When the neutral V$_\text{Al}$ defect (site 3 of 4) in In$_2$Al$_4$P$_5$As [P3m1, no. 156] (48-atom cell, chemical potentials of the pure elements) is calculated with PBEsol, the defect formation energy is 4.5 eV.
When the neutral Ag$_\text{Cu}$ defect (site 3 of 3) in AgCu$_7$ intermetallic [Cmmm, no. 65] (Cu-rich case, periodic cell with 32 atoms) is calculated with r2SCAN+SOC (remark: doubtful: it includes the strain energy of another functional's geometry), the defect formation energy is -0.1 eV.
We ran r2SCAN+D3(BJ) on the neutral S$_\text{Se}$ defect (site 2 of 4) in Sn$_5$S$_6$Se$_4$ [P3m1, no. 156] (45-atom cell, chemical potentials of the pure elements) and found that its defect formation energy is -0.3 eV.
When the neutral v$_\text{C}$ defect (site 1 of 6) in VSiC$_2$ [P3m1, no. 156] (48-atom cell, chemical potentials of the pure elements) is calculated with r2SCAN-L (remark: doubtful: it includes the strain energy of another functional's geometry), the defect formation energy is 1.3 eV.
We ran r2SCAN+SOC on the neutral La$_\text{Ga}$ defect in LaScGa$_2$ intermetallic [P4/mmm, no. 123] (32-atom cell, chemical potentials of the pure elements) (remark: doubtful: it includes the strain energy of another functional's geometry) and found that its defect formation energy is 1.9 eV.
We ran PBEsol on a neutral vanadium-on-titanium antisite (site 4 of 4) in ZrTi$_4$VN$_6$ (zirconium titanium vanadium nitride) [P1, no. 1] (36-atom cell, chemical potentials of the pure elements) and found that its defect formation energy is 1.5 eV.
When a neutral Si interstitial in Ge5Si4C [Cm] (30-atom cell, from the pure elements) is calculated with r2SCAN+SOC (remark: doubtful: it includes the strain energy of another functional's geometry), the defect formation energy is -1.1 eV.
We ran r²SCAN on the neutral v$_\text{Ti}$ defect in TiVWSi$_6$ (titanium vanadium tungsten silicide) [P2, no. 3] (36-atom cell, chemical potentials of the pure elements) and found that its defect formation energy is 3.5 eV.
We ran HSE06+D3(BJ) on a neutral S interstitial in In2Ga2SSe3 [P3m1] (48-atom cell, from the pure elements) (remark: doubtful: it includes the strain energy of another functional's geometry) and found that its defect formation energy is 1.1 eV.
We ran PBEsol on the neutral As$_\text{Na}$ defect in KNa$_2$AsS$_4$ [I$\bar{4}$2m, no. 121] (32-atom cell, chemical potentials of the pure elements) and found that its defect formation energy is 3.3 eV.
We ran PET-OMat-S+D3(BJ) (machine-learned potential) on a neutral Ti vacancy (site 1 of 2) in HfTi4S10 [P-3m1] (45-atom cell, from the pure elements) and found that its defect formation energy is 5.7 eV.
When a neutral H interstitial in NaMnBi [P4/nmm] (24-atom cell, from the pure elements) is calculated with r²SCAN (remark: doubtful: it includes the strain energy of another functional's geometry), the defect formation energy is 0.9 eV.